{"compound": "low-density a-InGaZnO4 (ρ = 5.24 g/cm³)", "system": "Zn atom (bonded to 3 O; 3.12 Å from the defect) at an O vacancy (charge +2; the missing O was bonded to 1 In, 1 Ga and 1 Zn; nearest metals In at 1.8 Å, Zn at 2.1 Å, Ga at 2.5 Å, Zn at 2.8 Å and Zn at 3.1 Å)", "method": "HSE06 on r2SCAN geometries", "remark": "such values missed their lab check; a learned potential made the glass; includes a lasting rearrangement of the glass", "C_Q(⁶⁷Zn) [MHz]": 42.4}